Simulation summary

Formula & System & Functional & Remark & Thermochemical reaction threshold ΔE(0 K) [eV] \\
\hline
the gas-phase dissociative ionization e⁻ + c-C4H7F → C4H7⁺ (SMILES [CH]1CCC1) + F + 2 e⁻ & parent molecule: fluorocyclobutane & B2GP-PLYP-D3(BJ)//ωB97X-D3(BJ) & this method's mean absolute error is over its lab check's limit & 11.77 \\
gas-phase S⁺ formation via e⁻ + BeS → Be + S⁺ + 2e⁻ & - & PBE0-D3(BJ)//ωB97X-D3(BJ) & not checked against measurements & 13.79 \\
gas-phase dissociative ionization e⁻ + SiMe2(OSiH3) → SiMe2 + SiH3O⁺ (rearranged) + 2 e⁻ & - & B2GP-PLYP-D3(BJ)//ωB97X-D3(BJ) & not checked against measurements & 10.78 \\
gas-phase ion-pair formation e⁻ + SnHMe3 → SnMe3⁺ + H⁻ + e⁻ & - & CCSD(T)//ωB97X-D3(BJ) & not checked against measurements & 8.91 \\
dissociative electron attachment to gas-phase SnH$_3$(vinyl) yielding SnH$_3$⁻ and neutral C$_2$H$_3$ & - & PBE0-D3(BJ)//ωB97X-D3(BJ) & not checked against measurements & 1.29 \\
gas-phase dissociative ionization e⁻ + AsHMe → AsMe⁺ + H + 2 e⁻ & - & r²SCAN-D4//ωB97X-D3(BJ) & not checked against measurements & 11.58 \\
gas-phase dissociative electron attachment e⁻ + ZnCl(OPh) → ZnCl + OPh⁻ & - & PBE0-D3(BJ)//ωB97X-D3(BJ) & not checked against measurements & 0.58 \\
the gas-phase dissociative electron attachment e⁻ + GaH2F → GaHF + H⁻ & - & PBE0-D3(BJ)//ωB97X-D3(BJ) & not checked against measurements & 2.60 \\
gas-phase ion-pair formation e⁻ + MeSO3H → CH3SO2⁺ + OH⁻ + e⁻ & parent molecule: methanesulfonic acid & PBE0-D3(BJ)//ωB97X-D3(BJ) & not checked against measurements & 10.91 \\
gas-phase dissociative electron attachment e⁻ + InMe → In + CH3⁻ & - & ωB97M-V//ωB97X-D3(BJ) & not checked against measurements & 2.17 \\
the gas-phase ion-pair formation e⁻ + B(NMe3) → B⁻ + NMe3⁺ + e⁻ & - & PBE0-D3(BJ)//ωB97X-D3(BJ) & not checked against measurements & 8.18 \\
gas-phase dissociative electron attachment e⁻ + Si(O)Me2 → SiMe2 + O⁻ & - & r²SCAN-D4//ωB97X-D3(BJ) & not checked against measurements & 5.26 \\
gas-phase dissociative ionization e⁻ + nBuOH → CH3CH2CH2CH2O + H⁺ + 2 e⁻ & parent molecule: 1-butanol & CCSD(T)//ωB97X-D3(BJ) & - & 18.03 \\
the gas-phase dissociative electron attachment e⁻ + SO2Cl2 → SO2Cl⁻ + Cl & - & r²SCAN-D4//ωB97X-D3(BJ) & not checked against measurements & -1.44 \\
gas-phase ionizing electron–SnCl$_3$(OCH$_2$CF$_3$) collision yielding Cl + SnCl$_2$(OCH$_2$CF$_3$)⁺ + 2e with the ion in a rearranged structure & - & PBE0-D3(BJ)//ωB97X-D3(BJ) & not checked against measurements & 11.69 \\
gas-phase ion-pair formation e⁻ + n-C5H12 → nPr⁺ (rearranged) + C2H5⁻ + e⁻ & parent molecule: pentane & B2GP-PLYP-D3(BJ)//ωB97X-D3(BJ) & not checked against measurements & 11.13 \\
the gas-phase ion-pair formation e⁻ + Si(OH)(OtBu)3 → Si(OH)(OtBu)2⁺ + OtBu⁻ + e⁻ & - & PBE0-D3(BJ)//ωB97X-D3(BJ) & not checked against measurements & 9.27 \\
dissociative electron attachment to gas-phase CoCl$_3$ yielding Cl⁻ and CoCl$_2$ & - & ωB97M-V//ωB97X-D3(BJ) & not checked against measurements & -1.98 \\
gas-phase ion-pair formation e⁻ + ZrF2(NMe2)2 → ZrF(NMe2)2⁺ + F⁻ + e⁻ & - & r²SCAN-D4//ωB97X-D3(BJ) & not checked against measurements & 9.21 \\
gas-phase dissociative ionization e⁻ + MgCpH → MgCp⁺ + H + 2 e⁻ & - & CCSD(T)//ωB97X-D3(BJ) & not checked against measurements & 9.59 \\
gas-phase ion-pair formation e⁻ + MeSH → CH3⁺ + SH⁻ + e⁻ & parent molecule: methanethiol & PBE0-D3(BJ)//ωB97X-D3(BJ) & not checked against measurements & 10.91 \\
gas-phase electron-impact dissociative ionization ScH$_2$(NH$_2$) + e⁻ → H⁺ + ScH(NH$_2$) + 2e⁻ & - & ωB97M-V//ωB97X-D3(BJ) & not checked against measurements & 16.61 \\
gas-phase ion-pair formation e⁻ + Ga(allyl)3 → Ga(allyl)2⁺ + allyl⁻ + e⁻ & - & r²SCAN-D4//ωB97X-D3(BJ) & not checked against measurements & 7.81 \\
the gas-phase dissociative ionization e⁻ + GaBr3(SMe2) → GaBr2(SMe2)⁺ + Br + 2 e⁻ & - & ωB97M-V//ωB97X-D3(BJ) & not checked against measurements & 10.06 \\